Calculated properties

| crystal | functional | result |
|---|---|---|
| tetragonal Sr4P2O(001)/rhombohedral AlF3(10-14) junction, coincidence cell 3 | r2SCAN+rVV10 with HSE06 band edges | valence band offset Ev(Sr4P2O) − Ev(AlF3) 6.37 eV; conduction band offset Ec(Sr4P2O) − Ec(AlF3) -2.47 eV |
| Imma Zn2SnO4(001) [spinel (100)] on Pm-3m SrTiO3(100) | r2SCAN+rVV10 with HSE06 band edges | valence band offset Ev(Zn2SnO4) − Ev(SrTiO3) 0.381 eV; conduction band offset Ec(Zn2SnO4) − Ec(SrTiO3) -0.138 eV |
| cubic InSb(111)A/rhombohedral Al2O3(0001) junction | r2SCAN+rVV10 with HSE06 band edges | valence band offset Ev(InSb) − Ev(Al2O3) 2.78 eV; conduction band offset Ec(InSb) − Ec(Al2O3) -5.33 eV |
| cubic BeTe(110)/hexagonal BN(0001) junction | r2SCAN+rVV10 with HSE06 band edges | valence band offset Ev(BeTe) − Ev(BN) 1.43 eV; conduction band offset Ec(BeTe) − Ec(BN) -1.70 eV |